Computed values

Calculations on orthorhombic AgCu7 in Pmmm with r2SCAN yield a bulk modulus B of 151 GPa.

With LDA, we obtain for cubic InPd in Pm-3m a bulk modulus B of 152 GPa.

Calculations on zinc-blende GeC in F-43m with r2SCAN yield a bulk modulus B of 188 GPa.

With r2SCAN, we obtain for orthorhombic PtSrO3 in Pnma a bulk modulus B of 172 GPa.

With r2SCAN, we obtain for tetragonal Ti2AlN3 in P4/nmm a bulk modulus B of 287 GPa.

With r2SCAN+rVV10, we obtain for Sr4Bi2ScAlO12 in P-1 a bulk modulus B of 150 GPa.

Calculations on orthorhombic Sn3K2O7 in Pnma with r2SCAN yield a bulk modulus B of 96 GPa.

With r2SCAN+U, we obtain for triclinic W6Cu6BiBa11O36 in P1 a bulk modulus B of 117 GPa.

With r2SCAN+rVV10, we obtain for cubic K2CsSb a bulk modulus B of 16 GPa.

Calculations on monoclinic HgBi2O4 in P2_1/c with r2SCAN+rVV10 yield a bulk modulus B of 29 GPa.

With LDA, we obtain for monoclinic Pt2Ir2RhNi in P2/m a bulk modulus B of 328 GPa.

Calculations on triclinic VNi7La16O24F16 in P1 with r2SCAN+U yield a bulk modulus B of 103 GPa.

With r2SCAN, we obtain for monoclinic ZrLa2CaO6 in P2_1 a bulk modulus B of 135 GPa.

Calculations on hexagonal BiIn2 in P6_3/mmc with r2SCAN+rVV10 yield a bulk modulus B of 45 GPa.

Calculations on Heusler SnPd2Sc with r2SCAN yield a bulk modulus B of 137 GPa.

Calculations on ZrTc4Ge2 in Cmmm with r2SCAN yield a bulk modulus B of 200 GPa.

With r2SCAN, we obtain for orthorhombic Ni5Sc6 in Immm a bulk modulus B of 99 GPa.

With r2SCAN+rVV10, we obtain for rhombohedral ZnCdCa3As2S2 in R-3m a bulk modulus B of 62 GPa.

With r2SCAN, we obtain for monoclinic IrB2H in P2/c a bulk modulus B of 53 GPa.

With r2SCAN+rVV10, we obtain for orthorhombic InTlS2 in P2_12_12_1 a bulk modulus B of 31 GPa.

Calculations on Be6TeS5 in P3m1 with r2SCAN yield a bulk modulus B of 87 GPa.

With r2SCAN, we obtain for orthorhombic OsZnO4 in Cmmm a bulk modulus B of 185 GPa.

Calculations on tetragonal GaPt5Hf in P4/mmm with r2SCAN yield a bulk modulus B of 216 GPa.

Calculations on hexagonal NiScAs in P6_3/mmc with r2SCAN yield a bulk modulus B of 126 GPa.

With r2SCAN, we obtain for hexagonal HgTi5B8 in P-6m2 a bulk modulus B of 211 GPa.

With r2SCAN, we obtain for Han purple (CuBaSi2O6) in I4/mmm a bulk modulus B of 86 GPa.

With r2SCAN, we obtain for orthorhombic Al2Ni3Si3 in Pmmn a bulk modulus B of 167 GPa.

With r2SCAN, we obtain for triclinic Al4Cd4LiNa3P8 in P1 a bulk modulus B of 47 GPa.

With r2SCAN, we obtain for monoclinic Ta3CuSr4O12 in P2_1/c a bulk modulus B of 151 GPa.

Calculations on Mg3Rh2Pd2Bi in P4/nmm with r2SCAN yield a bulk modulus B of 47 GPa.

Calculations on monoclinic Sn2In3Cu3Pt2Zr5 in C2 with r2SCAN+rVV10 yield a bulk modulus B of 124 GPa.

With r2SCAN, we obtain for trigonal AlMg12Sc5 in P31m a bulk modulus B of 46 GPa.